Calculated properties

foordite tin niobate
functional: DFT (r2SCAN)
RMS atomic displacement (O, a axis, 298 K): 0.085 angstrom
rms displacement of O along the b axis at 298 K: 0.087 angstrom
rms displacement of O along c at 298 K: 0.085 angstrom

Li2CrCl4 [No. 15]
functional: r2SCAN+U
RMS atomic displacement (Li, a axis, 298 K): 0.160 angstrom
rms displacement of Li along the b axis at 298 K: 0.161 angstrom
rms displacement of Li along c at 298 K: 0.172 angstrom
RMS atomic displacement (Cr, a axis, 298 K): 0.116 angstrom
rms displacement of Cr along the b axis at 298 K: 0.116 angstrom
rms displacement of Cr along c at 298 K: 0.136 angstrom

cuspidine (Ca4Si2O7F2)
functional: DFT (r2SCAN)
RMS atomic displacement (Ca, a axis, 298 K): 0.081 angstrom
rms displacement of Ca along the b axis at 298 K: 0.081 angstrom
rms displacement of Ca along c at 298 K: 0.088 angstrom
RMS atomic displacement (Si, a axis, 298 K): 0.066 angstrom
rms displacement of Si along the b axis at 298 K: 0.070 angstrom
rms displacement of Si along c at 298 K: 0.070 angstrom

nickel cobalt cyclotetraphosphate (NiCoP4O12) [No. 15]
functional: r2SCAN+U
RMS atomic displacement (P, a axis, 298 K): 0.074 angstrom
rms displacement of P along the b axis at 298 K: 0.071 angstrom
rms displacement of P along c at 298 K: 0.078 angstrom
RMS atomic displacement (O, a axis, 298 K): 0.100 angstrom
rms displacement of O along the b axis at 298 K: 0.105 angstrom
rms displacement of O along c at 298 K: 0.101 angstrom